First-principles data

Crystal	Symmetry	Case	Method	Remark	VBM depth below vacuum [eV]
In2AlNAs2	P3m1	(11-20) surface, 5.9 Å film	r2SCAN	-	5.1
Sc2Te3	R-3	(11-20) surface, 14.1 Å film	r2SCAN	-	5.7
trigonal Cs₃Cl₂Br (101̄0)	P3̄m1	thickness t = 12.8 Å	LDA	-	5.3
tetragonal Cs₂GeI₄ (100)	I4/mmm	thickness t = 8.7 Å	PBEsol	-	4.7
monoclinic RbSb₂ (110)	C2/m	thickness t = 8.0 Å	HISS	-	3.5
monoclinic NaFeGe₂O₆ (110)	C2/c	thickness t = 13.1 Å	PBEsol	not the ground state	6.3
K2Po	Fm-3m	(111) surface, 14.3 Å film	WC	-	3.5
monoclinic RbFeS₂ (001)	C2/c	thickness t = 9.5 Å	r2SCAN	-	4.8
orthorhombic KGaH₂ (001)	Cmcm	thickness t = 18.0 Å	PBEsol	-	2.8
rhombohedral Cs₅AuAs₂ (112̄0)	R3̄m	thickness t = 9.2 Å	PBEsol	-	2.1
trigonal ordered In₀.₅Al₀.₅P₀.₂₅As₀.₇₅ (112̄0)	P3m1	thickness t = 6.2 Å	PBEsol	-	5.4
tetragonal Ca₄BiTe₂I (100)	I4/mmm	thickness t = 9.5 Å	HSE06	-	4.2
InAlPSb	P3m1	(11-20) surface, 6.3 Å film	PBEsol+D3(BJ)	-	5.0
monoclinic ordered Hf₀.₅Zr₀.₅S₁.₅Se₀.₅	C2/m	2D sheet, 3 ML	r²SCAN+rVV10	-	6.4
orthorhombic Ca₂CdSb₂ (110)	Pnma	thickness t = 7.7 Å	HSE06	-	4.2
InSbSe₃	-	neutral Sb on the In site (Sb_In) in a sheet, 35-atom supercell	r2SCAN	doubtful	5.5